Computed values

Calculations on Cl on Te's site in zinc-blende CdTe (space group F-43m) with DFT-HSE06 (remark: shallow levels aren't counted) yield an only stable charge of 1 e.
With DFT-HSE06, we obtain for a nearest-neighbor Sc_Ga–O_N pair in gallium nitride (remark: shallow levels aren't counted) an only stable charge of 1 e.